- non-crystalline GeO₂, reaction Ge-O + HBr → Ge-Br + H-O of one molecule with one Ge-O bond, at the transition state of one 1.74-Å bond, selected as giving a low product energy, whose attacked Ge carries 4 O and whose leaving O carries 2 Ge set at 136° to the bond: r²SCAN+rVV10 (remark: a learned potential made the glass; the attacked bond doesn't fully break) net atomic charge on the attacked Ge (Bader) 2.46 e, Bader charge on the leaving O atom -1.24 e, Bader charge on the Br atom of the molecule -0.53 e, net atomic charge of the transferred H from Bader analysis 0.51 e
- non-crystalline GeSe, reaction Ge-Ge + H2S → Ge-SH + H-Ge of one molecule with one Ge-Ge bond, at one 2.5 Å bond picked for a low product and as typical, with the attacked Ge bonded to 3 Se and 1 Ge, and the leaving Ge to 4 Ge at angles of 82°, 107° and 112° to the bond, with the molecule beside it, before it reacts: r²SCAN+rVV10 (remark: a learned potential made the glass) net atomic charge on the attacked Ge (Bader) 0.74 e, Bader charge on the leaving Ge atom 0.12 e, Bader charge on the S atom of the molecule 0.00 e, net atomic charge of the transferred H from Bader analysis -0.01 e
- non-crystalline GeS₂, reaction Ge-S + H2S → Ge-SH + H-S of one molecule with one Ge-S bond, at the saddle point for breaking one 2.14 Å bond between the attacked Ge (bonded to 3 S) and the leaving S (bonded to 2 Ge, bond angle 100°), selected for its low transition state: r²SCAN+rVV10 (remark: a learned potential made the glass; the attacked bond doesn't fully break) net atomic charge on the attacked Ge (Bader) 1.36 e, Bader charge on the leaving S atom -0.62 e, Bader charge on the S atom of the molecule -0.27 e, net atomic charge of the transferred H from Bader analysis 0.24 e